Simulation summary

We ran optB88-vdW//r²SCAN+rVV10 on the reaction HfCl4 → HfCl3* + Cl* at a full inhibitor layer of acetylacetone (enol) (bound by Hacac → C5H7O2* + ½ H2; 2.7 per nm²) on pristine W(110) (1.48 nm² supercell) (remark: not checked against measurements; from a constrained structure, not a true saddle; the top may be a constrained point on the way into the layer) and found that its ETS relative to the separated reactants is 0.21 eV and its ΔETS, inhibited minus uninhibited surface, each at its best site is 2.66 eV.
We ran r²SCAN on the Σ37 (750)[001] symmetric tilt grain boundary in bcc Mo and found that its radius of the largest empty sphere, measured to the nearest atom center is 2.03 angstrom.